First-principles data

Formula & Symmetry & System & Theory & Remark & Result & experiment \\
\hline
monoclinic FeV$_2$S$_6$ & C2/m, #12 & - & MS-PBEl & doubtful & density of electronic states g(E) within roughly 0.2 eV on either side of the Fermi level 0.314 states/eV per atom & - \\
orthorhombic Nb$_{11}$W & Immm, #71 & - & PET-MAD-S 1.6 (machine-learned potential) & - & modulus of rigidity (Hill average) 16.48 GPa; aggregate Young's modulus Y (VRH) 47.16 GPa; ν (Hill average) 0.430; polycrystalline longitudinal sound velocity 3.818 km s⁻¹; transverse wave speed c$_T$ in a polycrystalline solid 1.334 km s⁻¹; Debye characteristic temperature from elastic data 172.2 K & - \\
trigonal NaLiZnS$_2$ & P3m1, #156 & - & HSE06 hybrid DFT & - & a 3.956 Å; unit cell dimension c 6.800 Å; volumetric mass density 2.873 g/cc; average nearest-neighbor distance 2.448 Å; minimum first-shell distance around S 2.318 Å; d$_{max}$ from S to its first coordination shell 2.573 Å & NaLiZnS2 (P-3m1): density = 2.885 g/cm³ (calculated from X-ray cell) \\
MnNi2Co & I4/mmm & - & DFT (PBEsol) & - & elastic modulus C$_{12}$ 176.3 GPa; elastic modulus C$_{13}$ 150.6 GPa; elastic modulus C$_{33}$ 340.5 GPa; elastic modulus C$_{44}$ 150.1 GPa; max. atomic spin moment m$_s$ 2.542 μB; ν (Hill average) 0.275 & - \\
cubic Fe$_{13}$Ge$_3$ & Pm$\bar{3}$m, #221 & uniaxial strain ∥ [111]: +3% & DFT (PBEsol) & - & density of electronic states g(E) within roughly 0.4 eV on either side of the Fermi level 0.954 states/eV per atom; spin polarisation in the vicinity of the Fermi level -7.48 %; max. atomic spin moment m$_s$ 2.496 μB; axial stress under uniaxial loading (tensile positive) 8.869 GPa & - \\
hexagonal LiO & - & (10$\bar{1}$0) in-plane biaxial strain of -1.5% & PET-MAD-S 1.6 (machine-learned potential) & - & energy difference ΔE with respect to the unstrained lattice 2.224 meV per atom; direction-averaged in-plane stress σ$_{ip}$ (positive for tension) -3.120 GPa & - \\
monoclinic ordered InP$_{0.5}$As$_{0.5}$ & Pm, #6 & (001) in-plane biaxial strain of +2.4% & r2SCAN meta-GGA & - & energy difference ΔE with respect to the unstrained lattice 12.39 meV per atom; direction-averaged in-plane stress σ$_{ip}$ (positive for tension) 2.920 GPa & - \\
monoclinic Fe$_3$Ir$_8$ & C2/m, #12 & - & MACE-MPA-0 (machine-learned potential) & - & bulk modulus B 315 GPa & - \\